Relaxed structures from a DFT study of Ta on Hf's site next to interstitial H in HfO2 (P21/c)

They can include metastable forms and reference structures, such as a clean host or a free molecule. Learned potentials proposed many of the starting structures, and made any amorphous part.

A periodic cell (HHf47O96Ta, charge +2), relaxed in r2SCAN:
145
Lattice="-4.2421 10.3633 -5.2226 4.2421 10.3633 5.2226 11.0983 -5.1817 -5.2226" pbc="T T T"
Hf 7.744 7.554 -8.926
O 6.18 6.434 -7.944
O 6.672 3.914 -7.722
O 6.686 9.105 -7.721
O 8.471 1.718 -7.025
O 3.38 6.931 -7.022
O 8.493 6.898 -7.023
Hf -0.011 7.988 -6.75
Hf 5.096 2.803 -6.74
Hf 5.105 8.001 -6.742
Hf 7.308 0.203 -6.301
Hf 2.231 5.431 -6.309
Hf 7.301 5.39 -6.312
Hf 2.192 10.573 -6.298
Hf 7.319 10.573 -6.308
O 9.039 -0.867 -6.043
O 3.937 4.33 -6.04
O 9.048 4.323 -6.035
O -1.189 9.503 -6.041
O 3.923 9.512 -6.019
O 9.08 9.507 -6.036
O 10.846 -3.844 -5.339
O 5.732 1.332 -5.329
O 10.848 1.342 -5.329
O 0.613 6.501 -5.332
O 5.743 6.519 -5.333
O 10.87 6.529 -5.297
O 0.621 11.708 -5.331
O 5.75 11.692 -5.327
O 10.861 11.676 -5.338
O 6.238 3.843 -5.108
O 1.114 9.022 -5.105
O 6.242 9.031 -5.111
O 8.046 0.859 -4.411
O 8.047 6.044 -4.407
O 2.941 6.051 -4.405
O -2.182 11.217 -4.408
O 8.065 11.208 -4.405
O 2.914 11.224 -4.336
Hf 9.773 -0.215 -4.132
Hf 9.737 4.949 -4.129
Hf 4.668 4.969 -4.133
Hf -0.463 10.138 -4.139
Hf 4.658 10.148 -4.128
Hf 9.783 10.132 -4.127
Hf 9.776 15.328 -4.134
Hf 1.744 12.775 -3.751
Hf 6.864 2.365 -3.694
Hf 11.984 2.367 -3.686
Hf 1.76 7.549 -3.697
Ta 11.985 7.527 -3.678
Hf 6.872 7.561 -3.699
Hf 6.901 12.729 -3.716
Hf 11.976 12.731 -3.701
O 8.607 -1.723 -3.421
O 8.592 3.439 -3.42
O 3.479 3.457 -3.429
O -1.635 8.619 -3.434
O 3.481 8.633 -3.419
O 8.608 8.633 -3.419
O -1.608 13.798 -3.431
O 3.5 13.804 -3.401
O 8.615 13.803 -3.438
O 10.464 6.465 -2.766
O 5.292 1.256 -2.715
O 10.417 1.251 -2.713
O 0.183 6.424 -2.726
O 5.297 6.454 -2.718
O 0.242 11.6 -2.704
O 5.291 11.638 -2.713
O 10.412 11.589 -2.716
O 5.31 16.808 -2.729
O 5.8 -1.249 -2.495
O 0.628 3.918 -2.521
O 5.789 3.932 -2.499
O 10.892 3.934 -2.501
O 0.661 9.084 -2.495
O 5.794 9.118 -2.499
O 10.951 9.057 -2.514
O 0.698 14.277 -2.475
O 5.843 14.315 -2.511
O 2.482 1.739 -1.796
O 7.6 1.726 -1.776
O 12.728 1.735 -1.795
O 2.479 6.935 -1.776
O 7.625 6.902 -1.804
O 12.691 6.934 -1.84
O 7.599 12.102 -1.794
O 2.505 17.264 -1.802
O 2.431 12.234 -1.64
Hf -0.888 2.802 -1.513
Hf 4.213 2.812 -1.532
Hf 9.329 2.796 -1.515
Hf -0.919 7.959 -1.533
Hf 4.212 7.997 -1.526
Hf 9.329 7.993 -1.516
Hf -0.909 13.157 -1.532
Hf 4.384 13.217 -1.526
H 2.057 13.001 -1.165
Hf 1.327 0.211 -1.088
Hf 1.316 5.398 -1.088
Hf 6.437 5.407 -1.095
Hf 11.549 5.376 -1.079
Hf 1.244 10.478 -1.066
Hf 6.447 10.576 -1.084
Hf 1.339 15.786 -1.094
O 3.045 4.332 -0.821
O 8.158 4.315 -0.809
O 13.283 4.334 -0.828
O 8.165 9.501 -0.814
O 3.04 9.584 -0.835
O 3.043 14.631 -0.808
O 4.863 6.523 -0.114
O 9.981 6.509 -0.131
O 4.867 11.718 -0.109
O 0.25 3.845 0.105
O 10.478 3.844 0.107
O 5.354 3.853 0.111
O 0.251 9.038 0.114
O 5.333 9.038 0.11
O 10.471 9.026 0.108
O 5.384 14.223 0.099
O 0.241 19.381 0.105
O 0.307 14.124 0.165
O 2.051 6.037 0.821
O 7.172 6.042 0.811
O 12.298 6.051 0.801
O 7.167 11.214 0.822
O 2.065 16.393 0.811
O 2.014 11.278 0.863
Hf 3.774 4.978 1.085
Hf 8.895 4.971 1.078
Hf 8.901 10.148 1.097
Hf 3.799 10.154 1.098
Hf 3.782 15.328 1.076
Hf 6.004 7.558 1.515
Hf 11.124 7.561 1.519
Hf 6.011 12.734 1.528
O 7.728 8.63 1.796
O 2.607 8.653 1.783
O 2.527 13.778 1.773
O 4.431 6.439 2.498
O 4.411 11.62 2.495
O 4.923 9.111 2.714
Hf 3.354 7.989 3.695

A periodic cell (HHf47O96Ta), relaxed in r2SCAN:
145
Lattice="-4.2421 10.3633 -5.2226 4.2421 10.3633 5.2226 11.0983 -5.1817 -5.2226" pbc="T T T"
Hf 7.761 7.542 -8.927
O 6.19 6.463 -7.916
O 6.677 3.966 -7.693
O 6.681 9.092 -7.691
O 8.614 6.775 -7.14
O 8.482 1.733 -7.008
O 3.364 6.916 -7.011
Hf 5.106 2.822 -6.739
Hf -0.02 7.987 -6.749
Hf 5.087 7.996 -6.728
Hf 7.309 0.214 -6.31
Hf 2.194 5.398 -6.305
Hf 7.33 5.457 -6.256
Hf 2.188 10.582 -6.312
Hf 7.313 10.576 -6.303
O 9.031 -0.867 -6.034
O 3.916 4.322 -6.037
O 9.023 4.32 -5.987
O -1.2 9.482 -6.035
O 3.911 9.515 -6.039
O 9.05 9.504 -6.048
H 7.675 7.602 -5.366
O 10.85 -3.849 -5.328
O 5.743 1.33 -5.34
O 10.848 1.333 -5.327
O 0.616 6.519 -5.334
O 5.672 6.508 -5.302
O 10.833 6.509 -5.324
O 0.615 11.702 -5.342
O 5.744 11.701 -5.324
O 10.847 11.693 -5.336
O 6.219 3.835 -5.106
O 1.111 9.031 -5.105
O 6.157 9.055 -5.057
O -2.159 11.244 -4.464
O 8.038 0.837 -4.402
O 2.916 6.034 -4.399
O 2.921 11.235 -4.413
O 8.05 11.211 -4.399
O 7.926 5.844 -4.193
Hf 9.787 10.161 -4.152
Hf 9.774 -0.225 -4.128
Hf 9.774 4.933 -4.096
Hf 4.657 4.965 -4.13
Hf -0.456 10.152 -4.136
Hf 4.638 10.155 -4.114
Hf 9.785 15.338 -4.115
Ta 6.942 7.552 -3.797
Hf 6.88 2.37 -3.703
Hf 11.991 2.365 -3.696
Hf 11.985 7.549 -3.702
Hf 1.754 7.553 -3.693
Hf 1.763 12.745 -3.708
Hf 6.883 12.739 -3.69
Hf 11.992 12.751 -3.687
O 8.561 8.613 -3.46
O 8.606 -1.734 -3.415
O 3.48 3.446 -3.428
O 8.649 3.364 -3.434
O 3.472 8.642 -3.419
O -1.638 8.659 -3.399
O -1.628 13.832 -3.426
O 3.489 13.825 -3.428
O 8.615 13.813 -3.426
O 5.338 6.465 -2.77
O 10.425 1.237 -2.712
O 5.303 1.254 -2.731
O 0.182 6.441 -2.716
O 10.409 6.437 -2.721
O 0.215 11.62 -2.732
O 5.304 11.617 -2.715
O 10.423 11.629 -2.729
O 5.303 16.796 -2.727
O 5.792 -1.258 -2.5
O 0.678 3.925 -2.498
O 5.793 3.93 -2.503
O 10.916 3.924 -2.487
O 0.677 9.106 -2.487
O 5.831 9.086 -2.525
O 10.871 9.109 -2.512
O 0.687 14.29 -2.503
O 5.8 14.285 -2.496
O 7.611 6.942 -1.854
O 2.503 1.717 -1.818
O 7.599 1.739 -1.784
O 12.726 1.726 -1.789
O 2.512 6.9 -1.803
O 12.72 6.913 -1.796
O 2.504 12.094 -1.796
O 7.619 12.096 -1.796
O 2.506 17.26 -1.818
Hf -0.891 2.808 -1.522
Hf 4.222 2.808 -1.529
Hf 9.336 2.79 -1.514
Hf -0.897 8.002 -1.504
Hf 4.243 7.987 -1.545
Hf 9.339 7.98 -1.518
Hf -0.879 13.166 -1.539
Hf 4.224 13.172 -1.52
Hf 1.328 0.217 -1.099
Hf 1.324 5.402 -1.089
Hf 6.458 5.414 -1.127
Hf 11.561 5.395 -1.077
Hf 1.329 10.58 -1.088
Hf 6.448 10.575 -1.099
Hf 1.328 15.764 -1.092
O 3.044 4.311 -0.815
O 8.181 4.334 -0.839
O 13.285 4.323 -0.803
O 3.056 9.498 -0.819
O 8.176 9.504 -0.83
O 3.046 14.683 -0.809
O 4.877 6.511 -0.139
O 9.984 6.521 -0.113
O 4.869 11.696 -0.115
O 0.245 3.846 0.117
O 10.478 3.849 0.121
O 5.368 3.853 0.101
O 0.253 9.022 0.123
O 5.365 9.026 0.099
O 10.477 9.023 0.111
O 0.256 14.207 0.112
O 5.352 14.21 0.114
O 0.248 19.391 0.12
O 12.295 6.043 0.825
O 2.071 6.051 0.807
O 7.194 6.062 0.775
O 2.064 11.226 0.811
O 7.178 11.219 0.803
O 2.064 16.425 0.811
Hf 3.795 4.965 1.076
Hf 8.904 4.965 1.083
Hf 3.79 10.141 1.08
Hf 8.903 10.147 1.083
Hf 3.783 15.331 1.092
Hf 6.008 7.552 1.509
Hf 11.12 7.557 1.53
Hf 6.003 12.732 1.517
O 2.61 8.638 1.804
O 7.728 8.636 1.791
O 2.603 13.824 1.803
O 4.434 6.438 2.488
O 4.424 11.617 2.497
O 4.926 9.102 2.715
Hf 3.352 7.994 3.699

A periodic cell (HHf47O96Ta, charge -1, net moment 1 μB), relaxed in r2SCAN:
145
Lattice="-4.2421 10.3633 -5.2226 4.2421 10.3633 5.2226 11.0983 -5.1817 -5.2226" pbc="T T T"
Hf 7.765 7.541 -8.929
O 6.197 6.475 -7.913
O 6.673 3.969 -7.693
O 6.69 9.09 -7.711
O 8.65 6.756 -7.172
O 8.482 1.729 -7.008
O 3.362 6.913 -7.014
Hf 5.112 2.829 -6.736
Hf -0.02 7.986 -6.749
Hf 5.099 7.992 -6.719
Hf 7.306 0.21 -6.31
Hf 2.199 5.399 -6.304
Hf 2.191 10.579 -6.309
Hf 7.308 10.572 -6.304
Hf 7.35 5.497 -6.218
O 9.05 9.5 -6.056
O 9.034 -0.871 -6.033
O 3.899 4.304 -6.028
O 9.034 4.315 -6.001
O -1.2 9.482 -6.038
O 3.892 9.492 -6.03
H 7.592 7.524 -5.436
O 10.852 -3.848 -5.329
O 5.741 1.325 -5.34
O 10.846 1.329 -5.327
O 0.612 6.518 -5.337
O 5.607 6.479 -5.305
O 10.841 6.51 -5.329
O 0.617 11.7 -5.343
O 5.739 11.716 -5.325
O 10.856 11.709 -5.337
O 6.213 3.824 -5.104
O 1.106 9.029 -5.104
O 6.177 9.112 -5.108
O -2.154 11.245 -4.476
O 8.037 0.826 -4.4
O 2.9 6.021 -4.389
O 2.927 11.231 -4.412
O 8.059 11.239 -4.418
O 7.946 5.796 -4.217
Hf 9.776 -0.23 -4.128
Hf 9.764 4.931 -4.102
Hf 4.662 4.965 -4.121
Hf -0.458 10.149 -4.135
Hf 4.651 10.137 -4.117
Hf 9.772 10.139 -4.142
Hf 9.789 15.342 -4.105
Ta 6.881 7.545 -3.796
Hf 6.881 2.366 -3.705
Hf 11.99 2.366 -3.694
Hf 1.754 7.551 -3.69
Hf 11.979 7.55 -3.702
Hf 1.769 12.74 -3.711
Hf 6.885 12.74 -3.695
Hf 11.983 12.751 -3.683
O 8.596 8.641 -3.45
O 8.604 -1.732 -3.408
O 8.663 3.335 -3.442
O 3.479 3.441 -3.422
O 3.464 8.639 -3.415
O -1.637 8.652 -3.407
O -1.624 13.833 -3.432
O 3.49 13.828 -3.433
O 8.609 13.829 -3.419
O 5.302 1.249 -2.731
O 10.427 1.231 -2.711
O 0.179 6.436 -2.718
O 5.27 6.427 -2.708
O 10.416 6.43 -2.72
O 0.225 11.618 -2.737
O 5.305 11.627 -2.723
O 10.421 11.624 -2.725
O 5.3 16.801 -2.732
O 5.79 -1.26 -2.5
O 0.68 3.925 -2.5
O 5.803 3.913 -2.502
O 10.919 3.919 -2.482
O 0.673 9.107 -2.49
O 5.814 9.112 -2.511
O 10.904 9.104 -2.502
O 0.69 14.291 -2.504
O 5.796 14.294 -2.497
O 7.577 6.953 -1.851
O 2.502 1.717 -1.816
O 7.6 1.732 -1.781
O 12.731 1.732 -1.795
O 2.493 6.915 -1.79
O 12.729 6.906 -1.8
O 2.506 12.097 -1.797
O 7.623 12.091 -1.803
O 2.505 17.26 -1.816
Hf 9.317 7.988 -1.55
Hf -0.889 2.807 -1.525
Hf 4.224 2.806 -1.531
Hf 9.336 2.792 -1.514
Hf -0.897 8 -1.506
Hf 4.248 7.984 -1.545
Hf -0.876 13.167 -1.542
Hf 4.226 13.175 -1.525
Hf 1.327 0.216 -1.101
Hf 1.324 5.402 -1.089
Hf 6.447 5.416 -1.127
Hf 11.558 5.399 -1.078
Hf 1.329 10.578 -1.087
Hf 6.444 10.581 -1.103
Hf 1.322 15.766 -1.086
O 3.048 4.316 -0.819
O 8.183 4.34 -0.848
O 13.285 4.324 -0.796
O 3.054 9.502 -0.817
O 8.165 9.501 -0.818
O 3.046 14.686 -0.812
O 4.87 6.516 -0.114
O 9.981 6.522 -0.12
O 4.868 11.697 -0.118
O 0.249 3.844 0.109
O 5.366 3.85 0.102
O 10.48 3.858 0.122
O 0.263 9.017 0.118
O 5.363 9.027 0.105
O 10.472 9.023 0.109
O 0.263 14.21 0.109
O 5.348 14.207 0.113
O 0.249 19.401 0.125
O 2.068 6.046 0.81
O 7.19 6.06 0.778
O 12.298 6.052 0.823
O 2.066 11.229 0.811
O 7.177 11.221 0.806
O 2.063 16.424 0.814
Hf 3.797 4.968 1.078
Hf 8.905 4.972 1.077
Hf 3.787 10.14 1.077
Hf 8.902 10.143 1.081
Hf 3.782 15.33 1.089
Hf 6.003 7.552 1.513
Hf 11.119 7.559 1.527
Hf 6.005 12.733 1.516
O 2.611 8.639 1.801
O 7.724 8.636 1.794
O 2.607 13.82 1.8
O 4.432 6.437 2.495
O 4.427 11.616 2.495
O 4.924 9.1 2.718
Hf 3.347 7.995 3.705
